Computed values

PBEsol predicts that monoclinic Th<sub>4</sub>CoPd<sub>14</sub>In (C2/m) has a shear modulus of 59 GPa and an E of 158 GPa.
r2SCAN predicts that monoclinic Mn<sub>4</sub>As<sub>3</sub> (C2/m) has a density ρ of 6.16 g/cm³, a ΔE vs. competing phases of 23 meV per atom, a cohesive energy of the solid of 3.49 eV/atom and a total DOS at the Fermi energy of 0.28 per eV per atom.
r2SCAN predicts that monoclinic CuTiNbO<sub>5</sub> (P2<sub>1</sub>) has an E<sub>form</sub> of -2.57 eV/atom.
r2SCAN predicts that Sr3Sc3Sb4 (C2/m) (remark: the magnetic order is undecided) has a max. atomic moment of 0.57 μ_B, a J<sub>s</sub> of 0.04 T, an absolute DOS spin polarization at E<sub>F</sub> of 87 % and a magnetic energy difference ΔE = E<sub>other</sub> − E<sub>FM</sub> (lowest-energy other order) of 0.0 meV per magnetic atom.